- YAu3Al (space group P21/m): DFT (r2SCAN) imaginary part of the dielectric constant due to interband transitions at 3 eV 10, imaginary part of the dielectric constant due to interband transitions at 5 eV 7.2
- monoclinic Sr6Bi3Sb (space group P2_1/c, no. 14): r²SCAN+rVV10 m_e* (DOS) 0.13 m0, N_C (300 K) 1.2e+18 per cm³, E_CB2 − E_CB1 0.43 eV, m_h 1.3 m0, density of states effective mass of holes 1.5 m0, effective density of states in the valence band at 300 K 4.4e+19 per cm³
- tetragonal Nb5MoMn4 (space group P4/mmm, no. 123): DFT (r2SCAN) unscreened Drude plasma frequency ħω_p 4.97 eV, lowest principal unscreened plasma frequency 4.17 eV, ħω of the lowest plasmon 11.13 eV, α_s (opaque sample) 38 %, visible light transmittance of a 10 nm film 10 %, spectral width of the hyperbolic regime 0.00 eV
- orthorhombic CaAu4In (space group Cmcm, no. 63): DFT (r2SCAN) bare plasma frequency ω_pl 5.43 eV, RMS Fermi velocity 8.74 ×10⁵ m/s, interconnect figure of merit ρλ 15.2 ×10⁻¹⁶ Ω m², smallest intraband plasma frequency 4.63 eV, largest principal plasma frequency 6.32 eV, product of resistivity and electron mean free path along the most favourable axis 11.3 ×10⁻¹⁶ Ω m²
- tetragonal Pd3S (space group I-4, no. 82): DFT (r2SCAN) E_form -0.17 eV/atom
- monoclinic BaCuFeF7 (space group Cc, no. 9): hybrid DFT (HSE06) largest sphere-integrated Fe moment magnitude 4.06 μB, largest sphere-integrated Cu moment magnitude 0.81 μB, largest sphere-integrated F moment magnitude 0.12 μB
- Mn2CrSbO6 (space group P21/c): r²SCAN+U magnetization M 0.00 μB/atom
- monoclinic Ag3Fe2Br8 (space group C2/m, no. 12): r²SCAN+U+rVV10 magnetization M 0.00 μB/atom
- triclinic Cs2Ce3Br8 (space group P-1, no. 2): r²SCAN+U shortest Ce–Br bond length 3.00 Å, shortest Cs–Br bond length 3.49 Å
- rhombohedral La3Pd7Cu2 (space group R-3m, no. 166): DFT (r2SCAN) bare plasma frequency ω_pl 2.88 eV, RMS Fermi velocity 3.40 ×10⁵ m/s, interconnect figure of merit ρλ 21.5 ×10⁻¹⁶ Ω m², smallest intraband plasma frequency 2.46 eV, largest principal plasma frequency 3.58 eV, product of resistivity and electron mean free path along the most favourable axis 14.4 ×10⁻¹⁶ Ω m²
- monoclinic NiPtSb (space group P2_1/m, no. 11): DFT (r2SCAN) V_zz(Ni) 1.03 ×10²¹ V/m², asymmetry parameter η of the Ni EFG tensor 0.58, Ni NQCC (absolute value) 4.04 MHz, highest pure quadrupole resonance frequency of nickel 2.13 MHz, V_zz(Sb) -5.59 ×10²¹ V/m², asymmetry parameter η of the Sb EFG tensor 0.52
- rhombohedral MnIr2Ga4 (space group R-3m, no. 166): DFT (r2SCAN) Fermi-level density of states 0.25 per eV per atom